Simulation summary

BiO2Tl [I-4m2] by PBEsol -> ρ 9.01 g/cm3
BeF6RbSb [P2_1] by r2SCAN -> ρ 3.59 g/cm3, formation energy ΔEcp relative to the most competing phases 33 meV per atom, crystal binding energy relative to isolated atoms 4.34 eV per atom
CsPO3 [P21/c] by HSE06 -> computed energy gap 7.29 eV
BiFO2Pb [P4/nmm] by optB86b-vdW -> computed energy gap 1.50 eV
Mg4PrZn [R3m] by r2SCAN -> mean atomic volume 23.4 Å3/atom
C2NTa3 [P6_3/mmc] by PBE -> magnetization M 0.00 μB per atom
Nb2S5Ti2 [R3m] by r²SCAN+D4 -> magnetization M 0.00 μB per atom
KN3 [R-3m] by HSE06, on the structure from r²SCAN, of the electrons alone -> n (HSE06) 1.459, HSE06-calculated refractive-index anisotropy Δn 0.363 [measured: KN3 (I4/mcm): size of the birefringence 0.14 (at 589 nm, approximate value)]
Al3CuLi4O8 [R-3m] by r2SCAN -> magnetization M 0.00 μB per atom
Be2CoPt [I4/mmm] by r2SCAN -> ρ 11.39 g/cm3, formation energy ΔEcp relative to the most competing phases 23 meV per atom, crystal binding energy relative to isolated atoms 5.03 eV per atom, DOS at the Fermi level 0.27 per eV per atom
Gd5CuSb3 [P63/mcm] by PBE -> highest magnetic moment on any atom 7.31 μB, magnetization 1.84 T, absolute value of the spin polarization at EF 23 %, energy change from FM to the most stable non-FM ordering 15 meV per magnetic atom
Mg3O6Se [R-3] by HSE06 -> computed energy gap 4.61 eV